DFT results

According to r2SCAN, Tl4C2SeS5 (space group C2) has a theoretical density of 5.732 g/cm^3, an average nearest-neighbor distance of 2.191 Å, an a of 11.02 Å, a cell length b of 6.847 Å, a c of 9.414 Å and a lattice angle β of the conventional cell of 118.2 degrees.
According to r2SCAN, VIn3O6 (space group R3) has a theoretical density of 6.730 g/cm^3, an average nearest-neighbor distance of 2.067 Å, an a of 5.415 Å, a c of 14.32 Å, an average nearest-neighbor distance around In (CN = 6) of 2.198 Å and an average nearest-neighbor distance around V (CN = 6) of 2.049 Å.
According to HSE06, RbKCu2H4 (space group F-43m) has a theoretical density of 3.614 g/cm^3.
At the PBEsol level, Y3MnAl3SiGe (space group P-6) shows a theoretical density of 4.922 g/cm^3, an average nearest-neighbor distance of 2.709 Å, an a of 6.857 Å, a c of 4.170 Å, an average nearest-neighbor distance around Si (CN = 9) of 2.848 Å and an average nearest-neighbor distance around Ge (CN = 9) of 2.866 Å.
According to r2SCAN, Mg4NiRhCo2Sb4 (space group I222) has a theoretical density of 6.404 g/cm^3, an average nearest-neighbor distance of 2.642 Å, an a of 5.999 Å, a cell length b of 6.033 Å, a c of 12.38 Å and an average nearest-neighbor distance around Rh (CN = 12) of 2.806 Å.
According to r2SCAN+D3(BJ), ZrTaNbMoS8 (space group Pmm2) has a theoretical density of 4.996 g/cm^3, an average nearest-neighbor distance of 2.461 Å, an a of 3.341 Å, a cell length b of 12.27 Å, a c of 5.820 Å and an average nearest-neighbor distance around Ta (CN = 6) of 2.467 Å.
At the HSE06 level, K4Pd2H6BrCl (space group Imm2) shows a theoretical density of 2.926 g/cm^3, an average nearest-neighbor distance of 2.075 Å, an a of 7.888 Å, a cell length b of 9.340 Å, a c of 7.560 Å and a mean nearest-neighbour distance of Cl of 2.451 Å.
According to r2SCAN, Sc6CuTeSe (space group P-6) has a theoretical density of 4.768 g/cm^3, an average nearest-neighbor distance of 2.803 Å, an a of 7.640 Å, a c of 3.719 Å, an average nearest-neighbor distance around Te (CN = 9) of 3.018 Å and an average nearest-neighbor distance around Se (CN = 9) of 2.920 Å.
At the r2SCAN level, Sc2Si3Ge3 (space group C2/m) shows a theoretical density of 4.633 g/cm^3, an average nearest-neighbor distance of 2.513 Å, an a of 19.66 Å, a cell length b of 3.796 Å, a c of 7.531 Å and a lattice angle β of the conventional cell of 90.02 degrees.
According to r2SCAN, CaFeRuSiP (space group Imm2) has a theoretical density of 5.479 g/cm^3, an average nearest-neighbor distance of 2.442 Å, an average nearest-neighbor distance around Fe (CN = 4) of 2.292 Å and an average nearest-neighbor distance around Ru (CN = 4) of 2.292 Å.
At the r2SCAN level, Ti3Ta2NbGe4 (space group Amm2) shows a theoretical density of 9.124 g/cm^3, an average nearest-neighbor distance of 2.576 Å, an a of 3.497 Å, a cell length b of 9.584 Å, a c of 9.656 Å and an average nearest-neighbor distance around Ta (CN = 4) of 2.663 Å.
At the r2SCAN level, Cu12InGaSn2 (space group P-6m2) shows a theoretical density of 9.079 g/cm^3, an average nearest-neighbor distance of 2.588 Å, an average nearest-neighbor distance around In (CN = 12) of 2.715 Å and an average nearest-neighbor distance around Ga (CN = 12) of 2.666 Å.
At the r2SCAN level, CdMgZn3O5 (space group P1) shows a theoretical density of 5.426 g/cm^3, an average nearest-neighbor distance of 1.991 Å, an a of 4.682 Å, a cell length b of 5.690 Å, a c of 5.705 Å and an average nearest-neighbor distance around Zn (CN = 4) of 1.982 Å.
At the r2SCAN level, BaIn2Po4 (space group I422) shows a theoretical density of 6.964 g/cm^3, an average nearest-neighbor distance of 3.034 Å, an a of 8.868 Å, a c of 7.294 Å and an average nearest-neighbor distance around In (CN = 4) of 2.918 Å.
At the r2SCAN level, Rb2GeClIBr2 (space group Immm) shows a theoretical density of 3.548 g/cm^3, an average nearest-neighbor distance of 2.938 Å, an a of 5.228 Å, a cell length b of 5.754 Å, a c of 17.60 Å and a mean nearest-neighbour distance of Br of 2.832 Å.
At the PBEsol level, La3Li3Sb4 (space group I-43d) shows a theoretical density of 6.353 g/cm^3, an average nearest-neighbor distance of 2.826 Å, an a of 9.888 Å and an average nearest-neighbor distance around Sb (CN = 3) of 2.740 Å.